First-principles data

When amorphous SiO2 with OH (rearranged, 5.5 HF adsorbed per nm²) (1.45 nm² surface cell) is calculated with r2SCAN+rVV10 (remark: a rebuilt layer, which a real surface needn't reach; from a provisional projection; one patch of a glass that a learned potential made), the average O-Si back-bond ICOHP before surface modification (bonds that stay intact, surface O that receives 1 added H) is -8.93 eV and the bond-averaged ICOHP for intact back bonds from surface O with 1 added H to neighboring Si, after modification is -9.26 eV. When a pair made of a Sn substitutional and a N substitutional in diamond-cubic germanium (Fd-3m) (at the measured lattice, charge -1, atom: N with 2 Ge at 1.91 Å and 1 Sn at 2.14 Å, part of the defect) is calculated with HSE06 ΔSCF on r2SCAN geometries (remark: such values missed their lab check; one k-point can split like atoms by about 0.3 eV), the ΔE_B(N 1s) relative to N_Ge (q = -1) is -0.34 eV. When a Pb-on-Si substitution in beta-silicon nitride is calculated with DFT-HSE06, the distance between Pb and its nearest neighbor N in the 0 charge state is 2.03 Å, the Pb off-site displacement, q = 0 is 0.11 Å, the distance between Pb and its nearest neighbor N in the -2 charge state is 2.22 Å and the Pb off-site displacement, q = -2 is 1.94 Å. When the gas-phase dissociative electron attachment e⁻ + SiMe2(NH2)2 → SiMe(NH2)2 + CH3⁻ is calculated with B2GP-PLYP-D3(BJ)//ωB97X-D3(BJ) (remark: not checked against measurements), the thermochemical onset at 0 K is 3.92 eV. We ran r2SCAN+rVV10 on wurtzite AlN with Ca on 12.5% of the cation sites and Ti on 12.5% of the cation sites (stress-free, one quasi-random Al36Ca6Ti6N48 cell) and found that its effective CN of N is 3.6 and its average length of bonds to N is 1.911 Å. We ran LAK on r2SCAN geometries on a Ga atom (neighbours O at 1.82, 1.84, 1.85 and 1.85 Å; nearest metal Ga at 3.01 Å; 4.63 Å from the defect) at an O vacancy (charge +1; the missing O was bonded to 1 In and 2 Ga; nearest metals Ga at 1.9 Å, In at 2.2 Å, Ga at 2.4 Å, Ga at 3.4 Å and Ga at 3.7 Å) in amorphous In-Ga-O with In:Ga = 1:5 (remark: a learned potential made the glass; this form is never the stable one in HSE06) and found that its site-projected s spin magnetisation (PAW sphere) is 0.003 electrons, its atomic p spin population (PAW sphere) is 0.002 electrons and its spin-up minus spin-down d occupation in the atom's PAW sphere is 0.001 electrons. We ran r2SCAN + T-matrix and Boltzmann transport on P on Al's site in alpha-Al2O3 (R-3c) (charge -2, P relaxed off the site, no free-carrier scattering, 1e20 defects/cm³) (remark: this method missed its lab check on dopants that give free carriers; the defect's scattering is probably a little low) and found that its phonon thermal conductivity normal to the c-axis at 300 K is 26.8 W/(m K) and its κ_ph(300 K) along c is 27.3 W/(m K). When Ge in place of one Si atom in the top plane of the Si-terminated TaSi2(10-12) surface is calculated with rev-vdW-DF2, the Ge z-coordinate relative to the top atoms of the clean slab (positive towards vacuum) is 0.14 Å, the Ge displacement from the ideal lattice site is 0.14 Å, the distance from the germanium atom to its nearest silicon neighbor is 2.59 Å, the distance from the germanium atom to its nearest tantalum neighbor is 2.71 Å, the Bader effective charge of Ge is -0.38 e and the largest host-lattice atomic displacement u_max is 0.01 Å.